Calculated properties

Q: What does r2SCAN-D4//ωB97X-D3(BJ) give for the gas-phase dissociative ionization e⁻ + GeMe3(NiPr2) → GeMe3 + NiPr2⁺ (rearranged) + 2 e⁻ (remark: not checked against measurements)?
A: The thermochemical onset at 0 K is 7.53 eV.

Q: What does ωB97M-V//ωB97X-D3(BJ) give for the gas-phase dissociation TePh2⁺ → TePh + Ph⁺ (remark: not checked against measurements)?
A: The energy change on dissociation at 0 K is 3.40 eV.